DFT results

Crystal & Symmetry & Case & Theory & Remark & Result \\
\hline
CoNi3 & P4/mmm & - & PET-OMat-S (machine-learned potential) & without LO-TO splitting & top optical phonon 281 cm-1 \\
(11-20) RbCrSe2 surface & P-3m1 & 7.6 Å thick layer & DFT (PBEsol) & - & electron affinity 3.03 eV \\
LaNi2Ga & - & film, in (10-10) orientation,, about 11 Å thick, orientation given in the ordered crystal's axes, with yttrium in place of the outermost lanthanum & HSE06 hybrid DFT & - & work function 3.70 eV \\
pyrite-type GeN2 & Pa-3 & As substituting for N, 1 in 16 & r2SCAN meta-GGA & - & lattice constant a 4.809 Å; mean distance from the doped site to its nearest neighbour 1.777 Å; change in volume per atom 8.294 % \\